First-principles data

PBE0 run on PtS (space group P42/mmc), Fe substituting for Pt, 1 in 16 finished: calculated largest spacing between adjacent energy levels near the Fermi level = 2.257 eV, calculated energy gap between occupied and unoccupied states = 2.257 eV, total magnetic moment per cell = 2 Bohr magnetons, highest spin moment of any atom = 2.057 Bohr magnetons; vs expt.: undoped PtS (P42/mmc): band gap 0.64 eV (thermal gap)
r2SCAN meta-GGA run on ordered SnS1.5Se0.5 (space group No. 156), neutral interstitial hydrogen, 24-atom supercell, elemental reference states (remark: doubtful: it includes the strain energy of another functional's geometry) finished: formation enthalpy = 0.91 eV
r²SCAN+D4 run on MgZnO2 (space group C2/m), neutral Zn vacancy (site 1 of 2), 24-atom cell finished: total magnetic moment per cell = 2 Bohr magnetons, highest spin moment of any atom = 0.230 Bohr magnetons
r²SCAN+D3(BJ) run on NbS3SeSn (space group No. 8), arsenic at the sulfur position (site 5 of 6), 1/18 substitution finished: density of states within about 0.4 eV of the Fermi energy = 0.267 states/eV per atom
DFT (PBEsol) run on ordered Ge0.625Si0.375 (space group No. 156), gallium at the silicon position (site 1 of 3), 8.33% Ga substitution finished: calculated energy gap between occupied and unoccupied states = 0.000 eV
PBE+D3 run on hcp Cd (space group P63/mmc), (10-10) surface, 12.7 Å film finished: work function Φ = 3.85 eV; vs expt.: Cd (P63/mmc): work function 4 eV (photoelectric)
DFT-LDA run on Co2Fe3 (space group No. 166) finished: net spin moment = 2.12 μB/atom
DFT (PBEsol) run on (110) molybdenum surface, 8.9 Å thick layer finished: density of states within about 0.2 eV of the Fermi energy = 0.937 states/eV per atom
vdW-DF-cx run on ordered HfS1.5Se0.5 (space group No. 156), niobium at the hafnium position (next to 6 S), doped at 1 in 8, biaxially strained by -1.5% in the (0001) plane (remark: doubtful) finished: total magnetic moment per cell = 0.484 Bohr magnetons, highest spin moment of any atom = 0.283 Bohr magnetons
PET-MAD-S 1.6 (machine-learned potential) run on fluorite CdF2 (space group Fm-3m), (110) surface, 5.6 Å film finished: γ_surf = 0.76 J/m2
DFT-LDA run on BrGe2P (space group No. 31), nanosheet, 1-layer finished: valence band maximum below the vacuum level = 5.52 eV
WC run on InTe, (110) film, about 11 Å thick (remark: doubtful) finished: density of states within about 0.2 eV of the Fermi energy = 0.503 states/eV per atom
DFT (PBE) run on ordered Sc0.5In0.5N (space group No. 123) finished: maximum zone-centre vibrational frequency of the computational cell = 492.9 1/cm, mixing energy relative to ScN and InN in the Fm-3m structure = 73.88 meV per atom
DFT (PBE) run on AsIn3N2 (space group No. 186), neutral arsenic-on-indium antisite (next to 4 N), 36-atom supercell, elemental reference states finished: formation enthalpy = 2.06 eV
HSE06@PBE run on ordered Hf0.5Zr0.5S2, nanosheet finished: calculated band gap = 2.05 eV
DFT (PBEsol) run on (11-20) As3In4N surface (space group No. 160), 8.1 Å thick layer finished: CBM depth below vacuum = 4.26 eV
r2SCAN meta-GGA run on (100) ordered Mg0.2Cd0.2Hg0.6S surface (space group No. 44), 8.3 Å thick layer finished: average nearest-neighbour interatomic distance = 2.466 Å, slab thickness between the outermost nuclei = 6.736 Å, shortest interatomic distance d_min = 2.388 Å
DFT (PBEsol) run on LiInTe2 (space group P4/mmm), neutral Te vacancy (next to 2 In and 4 Li), 32-atom cell finished: average outward displacement of the defect's nearest neighbors = 0.197 Å, maximum atomic displacement in the host lattice = 0.225 Å
DFT (PBEsol) run on (110) B2 CuZn surface, 10.3 Å thick layer finished: γ_surf = 1.40 J/m2
DFT (PBEsol) run on NbSi3C4 (space group P3m1), Y substituting for Nb, 1 in 4 finished: substitution energy E_sub = 0.34 eV
DFT (PBEsol) run on Cd3SSe2 (space group No. 8), neutral missing cadmium atom (site 1 of 6), 36-atom host supercell (remark: doubtful) finished: total magnetic moment per cell = 0.494 Bohr magnetons, highest spin moment of any atom = 0.074 Bohr magnetons
MEAM (force field) run on CoAl (space group R-3m) finished: atomic volume = 13.3 Å^3/atom
optB88-vdW run on Ge2S5SbSc (space group No. 156) (remark: doubtful: it includes the strain energy of another functional's geometry) finished: ΔH_f = -0.92 eV/atom
DFT (PBE) run on 3C-germanium carbide, gallium at the carbon position, 1/16 substitution finished: lattice constant a = 4.678 Å, average nearest-neighbor distance at the 4-coordinate dopant site = 2.267 Å, per-atom volume change ΔV/V_0 = 4.837 %
DFT (PBE) run on HfZr5N6 (space group Pmmm), C substituting for N (site 4 of 4), 1 in 12 (remark: doubtful: it includes the strain energy of another functional's geometry) finished: substitution energy E_sub = 1.36 eV
PW91 run on D019 yttrium trialuminide finished: density of states within about 0.4 eV of the Fermi energy = 0.336 states/eV per atom
r²SCAN+D3(BJ) run on Sr3Ca5 (space group I4/mmm) finished: density of states within about 0.4 eV of the Fermi energy = 1.134 states/eV per atom, VRH shear modulus G = 7.21 GPa, Young's modulus (Voigt–Reuss–Hill average) = 18.75 GPa, ν_H = 0.300, polycrystalline longitudinal sound velocity = 3.508 km s⁻¹, shear sound speed (polycrystalline) = 1.875 km s⁻¹
vdW-DF-cx run on rock-salt TaC (space group Fm-3m), (110) surface, 7.9 Å film (remark: doubtful: it includes the strain energy of another functional's geometry) finished: γ_surf = 3.88 J/m2; vs expt.: TaC (phase not stated): mean surface energy 1.29 J/m² (1373 K)
PBE+D3(BJ) run on S2Se2SnTi (space group No. 156), neutral tin-on-titanium antisite, 24-atom host supercell finished: average outward displacement of the defect's nearest neighbors = 0.119 Å, maximum atomic displacement in the host lattice = 0.183 Å
r²SCAN+D3(BJ) run on AsO4P (space group No. 62), vanadium at the phosphorus position, 1/8 substitution finished: lattice constant a = 8.360 Å, b = 5.096 Å, lattice parameter c = 7.165 Å, average nearest-neighbor distance at the 4-coordinate dopant site = 1.708 Å, per-atom volume change ΔV/V_0 = 1.714 %
revPBE run on ordered Ga0.75Al0.25P0.25As0.75 (space group No. 160), neutral phosphorus-on-arsenic antisite (next to 1 Al and 3 Ga), 32-atom host supercell finished: calculated largest spacing between adjacent energy levels near the Fermi level = 1.120 eV, calculated energy gap between occupied and unoccupied states = 1.120 eV
AM05 run on Ti5Al2C3 (space group R-3m) finished: density of states within about 0.4 eV of the Fermi energy = 0.360 states/eV per atom